Task: estimate the HSE06@PBE result for tetragonal ZrHfO4 in P-4m2, tetragonal.
Answer: calculated band gap 6.27 eV

Task: estimate the HSE03 result for orthorhombic Te3O4 in Pmmm, orthorhombic (external pressure of 2 GPa).
Answer: calculated band gap 0.31 eV

Task: estimate the DFT (PBEsol) result for cubic Cu2IrGa in Fm-3m, cubic (external pressure of 20 GPa).
Answer: calculated band gap 0.00 eV

Q: What does PBE0 give for orthorhombic Sc2PbS4 in Pnma, orthorhombic (+1.2% biaxial strain parallel to (001))?
A: The calculated band gap is 3.20 eV.